DFT results

formula & space group & system & functional & remark & result \\
\hline
hexagonal Y$_{6}$NiSn$_{2}$ & P$\bar{6}$2m & Ni$_{Sn}^{0}$, 27-atom supercell, referenced to the pure elements & GAM & doubtful: it includes the strain energy of another functional's geometry & E$_{form}$ 1.51 eV \\
HfTiMoSi6 & P2 & neutral Mo-on-Hf antisite, 36-atom cell, from the pure elements & MACE-MPA-0 (machine-learned potential) & - & E$_{form}$ -0.29 eV \\
Co4Pd3Ni3 & Cm & Cu substituting for Ni (next to 5 Co, 4 Ni and 3 Pd), 1 in 9 & PET-OMat-S (machine-learned potential) & - & ΔE$_{sub}$ 0.13 eV \\
orthorhombic In$_{2}$Al$_{2}$NP$_{3}$ & Pmm2 & In$_{Al}^{0}$, calculated in a cell of 32 atoms & MVS & - & computed largest energy gap near the Fermi level 0.774 eV; computed energy gap between occupied and unoccupied states 0.774 eV \\
Cd3HgSe4 & Pmc21 & (010) surface, 14.9 Å film & DFT-PBEsol & - & surface energy σ 0.24 J m-2 \\
BeSnSb2 & - & (110) film, about 11 Å thick (on the ordered crystal's own axes), with Bi for the outermost Sb & DFT-r2SCAN & - & DOS near E$_{F}$ (about ±0.2 eV) 0.060 states/eV per atom \\
orthorhombic trichromium dicarbide & Cmcm & N$_{C}$ (6-fold site), sublattice concentration 1/12 & DFT-PBEsol & - & ΔE$_{sub}$ -1.09 eV \\
(100)-oriented monoclinic In$_{3}$Ga$_{2}$Te$_{5}$ surface & C2/m & slab thickness = 10.9 Å & DFT-HSE06 & doubtful: it includes the strain energy of another functional's geometry & surface energy σ 0.23 J m-2 \\
rhombohedral Ti$_{6}$HfCN$_{6}$ & R3m & O$_{N}$ (site 6 of 6), 16.7% O doping & vdW-DF & - & DOS near E$_{F}$ (about ±0.4 eV) 0.439 states/eV per atom \\
La$_{5}$ScZn$_{4}$ & - & (110)-oriented film, ~8 Å thick & optPBE-vdW & - & WF 3.30 eV \\
rutile vanadium(IV) oxide & P4$_{2}$/mnm & - & DFT (LDA) & - & DOS near E$_{F}$ (about ±0.2 eV) 0.641 states/eV per atom; spin polarisation near the Fermi level 56.42 %; maximum atom-resolved spin moment 0.928 μB \\
rhombohedral PtNi$_{2}$Si$_{4}$ & R$\bar{3}$m & - & PET-OMat-S (machine-learned potential) & - & formation enthalpy -0.47 eV per atom \\
GeI2 & R-3m & sheet, 2 layers & r²SCAN+rVV10 & - & cleaving energy 0.23 J m-2 \\
tetragonal Nb$_{5}$Ru & P4/mmm & v$_{Ru}^{0}$, supercell size: 24 atoms, chemical potential limit: Nb-rich & DFT-HSE06 & doubtful: it includes the strain energy of another functional's geometry & E$_{form}$ 2.45 eV \\
CsCl-type VRu & - & - & DFT-r2SCAN & - & DOS near E$_{F}$ (about ±0.4 eV) 1.564 states/eV per atom \\
orthorhombic AgCu$_{2}$PS$_{4}$ & Pmn2$_{1}$ & Ni$_{Ag}$, sublattice concentration 1/4 & DFT-HSE06 & doubtful: it includes the strain energy of another functional's geometry & ΔE$_{sub}$ -0.30 eV \\
MnCoPd3Ni3 & P4mm & - & DFT-r2SCAN & - & spin polarisation near the Fermi level -58.29 %; maximum atom-resolved spin moment 3.862 μB \\
(010)-oriented monoclinic Ti$_{2}$GeO$_{6}$ surface & C2/c & slab thickness = 12.3 Å & SG4 & - & electron affinity 3.24 eV \\
orthorhombic Ti$_{3}$Nb$_{3}$C$_{2}$ & Pmm2 & - & DFT-r2SCAN & - & DOS near E$_{F}$ (about ±0.4 eV) 0.667 states/eV per atom; Nb$_{3}$C–Ti$_{3}$C mixing energy (Pmmn endmembers as reference) 10.42 meV/atom \\
tetragonal Fe$_{2}$AlGe & P4/mmm & Fe$_{Al}^{0}$, 32-atom supercell, referenced to the pure elements & PET-OMat-S (machine-learned potential) & - & E$_{form}$ 0.57 eV \\
hexagonal TeAsCl & P6$_{3}$mc & isolated sheet, 1 monolayer & r²SCAN+rVV10 & - & hole conductivity effective mass (directional harmonic mean) 0.850 mₑ \\
(0001)-oriented rhombohedral W$_{3}$Mo$_{2}$ surface & R$\bar{3}$m & slab thickness = 9.1 Å & WC & - & WF 3.71 eV \\
orthorhombic LaCuNiGe$_{2}$ & Cmme & Al$_{Ge}$ (5-fold site), sublattice concentration 1/12 & DFT-HSE06 & - & ΔE$_{sub}$ 0.71 eV \\
orthorhombic Ti$_{2}$TaNbC$_{4}$ & Pmmm & N$_{C}$ (next to 2 Ta and 4 Ti), sublattice concentration 1/16 & DFT-HSE06 & - & ΔE$_{sub}$ -1.34 eV \\